Calculated properties

We ran r2SCAN+rVV10 on the reaction phenol → C6H5O* + H* (by C-H scission) on clean Mo(110) (1.12 nm² cell) and found that its qB(reacting Mo, TS) from Bader charge analysis is 0.31 e, its qB(reacting C, TS) from Bader charge analysis is -0.41 e and its qB(reacting H, TS) from Bader charge analysis is -0.15 e.